Task: estimate the DFT (PBE) result for N3Nb2Si (P-3m1, #164).
Answer: enthalpy of formation -0.67 eV atom⁻¹

Q: What does r2SCAN meta-GGA give for GeMo (P2_13, #198) ((001) in-plane biaxial strain of +2%, no out-of-plane cell relaxation)?
A: The density of states N(E) averaged over approximately EF ± 0.2 eV is 0.734 states/eV per atom.

Task: estimate the DFT (PBEsol) result for CuPt-ordered AsGa2Sb ((11-20) in-plane biaxial strain of +2.4%, no out-of-plane cell relaxation).
Answer: density of states N(E) averaged over approximately EF ± 0.2 eV 0.036 states/eV per atom, strain-induced change in total energy 11.89 meV per atom and mean in-plane normal stress in the tension-positive convention 3.069 GPa

Task: estimate the HSE06 hybrid DFT result for Ga2PN (Ima2) (Ima2 order) (remark: doubtful: it includes the strain energy of another functional's geometry).
Answer: energy relative to the P-4m2 ordering 19.06 meV per atom

Task: estimate the PET-OMAD-S+D3(BJ) (machine-learned potential) result for Ga3PAsSb (Imm2).
Answer: enthalpy of formation -0.20 eV atom⁻¹

Q: What does rev-vdW-DF2 give for CGe3Hf2Si2 (Fmm2, #42) (remark: doubtful: it includes the strain energy of another functional's geometry)?
A: The enthalpy of formation is 0.17 eV atom⁻¹.

Task: estimate the DFT (PBEsol) result for CoO3Sc (P4mm, #99) (under 3 GPa).
Answer: net magnetization 0.36 μ_B/atom

Task: estimate the vdW-DF-cx result for Be5Sc (P6/mmm, #191).
Answer: density of states N(E) averaged over approximately EF ± 0.2 eV 0.259 states/eV per atom

Task: estimate the DFT-LDA result for AgCuNiSn (R3m, #160) (under 20 GPa).
Answer: density of states N(E) averaged over approximately EF ± 0.2 eV 0.371 states/eV per atom

Q: What does DFT-LDA give for AlCoNiTi (P4mm, #99)?
A: The density of states N(E) averaged over approximately EF ± 0.2 eV is 0.988 states/eV per atom, the mean Fermi speed is 2.513 10⁵ m/s and the largest on-site spin moment is 0.000 Bohr magnetons.

Task: estimate the r2SCAN meta-GGA result for a 2D sheet of BiGe2S5Sb (cell parameters taken from InGe2SbS5) (remark: doubtful).
Answer: ionization potential 5.47 eV

Task: estimate the PBE+D3(BJ) result for lithium formate monohydrate (LiCH3O3) (biaxially strained by -1% in the (001) plane).
Answer: strain-induced change in total energy 0.195 meV per atom and mean in-plane normal stress in the tension-positive convention -0.322 GPa

Q: What does DFT (PBE) give for InN2Y (P4/mmm, #123)?
A: The density is 6.832 g/cm3, the avg. NN distance rNN is 2.414 angstrom, the unit-cell parameter a is 3.415 angstrom, the c lattice constant is 4.831 angstrom and the mean distance between the yttrium site and the 6 closest atoms is 2.415 angstrom.

Task: estimate the GW (G0W0@LDA) result for Cd2S3Zn (P3m1, #156).
Answer: calculated electronic band gap 2.26 eV

Task: estimate the DFT (PBE) result for HfO8SiZr2 (I-4, #82) (cell parameters taken from HfZr2TiO8).
Answer: avg. NN distance rNN 1.910 angstrom and mean distance between the silicon site and the 4 closest atoms 1.688 angstrom

Q: What does WC give for MgZnGeSb2 (P-6m2)?
A: The density of states N(E) averaged over approximately EF ± 0.2 eV is 0.363 states/eV per atom.